Calculated properties

YAgBi2 in P4/nmm; r²SCAN+rVV10; bulk modulus 66 GPa
URe2 in Cmcm; r2SCAN; mean Bader basin volume (U) 18.8 Å³; mean Bader basin volume (Re) 17.9 Å³
LaRhIrSnP in P4/nmm; r2SCAN; shear modulus 69.3 GPa; Young's modulus 181 GPa; Poisson ratio 0.30; density 10.3 g/cm³; hydrostatic bulk modulus 153 GPa; universal anisotropy index 0.27
SOF2 in P21/c; r²SCAN+rVV10; volume 14.9 Å³/atom
Sr3Zn3In in C2/m; r2SCAN; magnetic moment 0.05 μB/atom
Ni2RhTe4 in Imma; r2SCAN; interband ε2 (0.5 eV) 35; interband ε2 (0.75 eV) 49; interband ε2 (1 eV) 33; interband ε2 (1.25 eV) 27; interband ε2 (1.5 eV) 20; interband ε2 (2 eV) 17
CaVSi2O6 in C2/c; r²SCAN+U; field gradient Vzz (Ca) -3.92 ×10²¹ V/m²; field gradient's asymmetry (Ca) 0.93; quadrupole coupling size (Ca) 3.87 MHz; highest NQR line (Ca) 0.752 MHz; field gradient Vzz (V) 0.72 ×10²¹ V/m²; field gradient's asymmetry (V) 0.54
Y2Ge2Bi in P4/mbm; r2SCAN; colour CIELAB (L*) 78; colour CIELAB (a*) -5; colour CIELAB (b*) 6; colour CIELAB (C*) 8